## tetragonal cobalt mercury tetraselenocyanate [I4̄]
r2SCAN results
number of electrons in occupied 5d states per Hg atom: 10
mercury 5d band centre (filled states only, valence band top at zero): -6.13 eV
number of electrons in occupied 3d states per Co atom: 7.2
cobalt 3d band centre (filled states only, valence band top at zero): -2.42 eV
number of electrons in occupied 2p states per C atom: 2.2
carbon 2p band centre (filled states only, valence band top at zero): -4.43 eV

## tetragonal LaNi₃Ga₄ [P4/mmm]
r2SCAN results
⟨q_Bader⟩(La): 1.49 e
⟨q_Bader⟩(Ni): -0.69 e
⟨q_Bader⟩(Ga): 0.14 e

## La3Pt8Ag [R3m]
r2SCAN results
density of states at the Fermi level: 0.57 per eV per atom

## (NO2)OsF6 [Cmmm]
r2SCAN+rVV10 results
number of electrons in occupied 2p states per F atom: 5.5
fluorine 2p band centre (filled states only, valence band top at zero): -3.93 eV

## tetragonal Zn₃BeO₄ [I4̄2m]
HSE06 results
calculated band gap: 3.39 eV

## tetragonal Ca₂RhIn₈ [P4/mmm]
r2SCAN results
unscreened intraband plasma energy: 4.95 eV
minimum unscreened plasma energy over polarizations: 4.02 eV
lowest plasmon energy ħω_pl: 11.70 eV
plasmonic FOM (−Re ε/Im ε) at 633 nm: 0.85
solar-weighted absorptance of an optically thick sample: 26 %
luminous transmittance T_lum for a 10 nm thin film: 19 %

## orthorhombic Sc₇Ir₂S₂ [Imm2]
r2SCAN results
number of electrons in occupied 3d states per Sc atom: 1.8
barycentre of the filled part of the Sc 3d band referenced to the Fermi energy: -2.09 eV
number of electrons in occupied 5d states per Ir atom: 8.1
barycentre of the filled part of the Ir 5d band referenced to the Fermi energy: -3.03 eV
number of electrons in occupied 3p states per S atom: 4.8
barycentre of the filled part of the S 3p band referenced to the Fermi energy: -5.14 eV

## orthorhombic Pd₆Ag₅Bi [Cmmm]
r2SCAN results
Re ε_r at 633 nm wavelength: -7.3
imaginary dielectric function ε_2(633 nm): 18